At the DFT-r2SCAN level, euclase (BeAlSiO$_4$(OH)) shows a density of 3.09 g/cm³, an energy above competing phases of -3 meV/atom and a cohesive energy of 5.97 eV/atom. In experiments on it, the density is 3.1 g/cm³ (euclase, specific gravity). According to DFT-r2SCAN, monoclinic SnSi$_2$O$_6$ [C2/c, No. 15] has a density of 4.12 g/cm³, an energy above competing phases of 52 meV/atom and a cohesive energy of 5.88 eV/atom.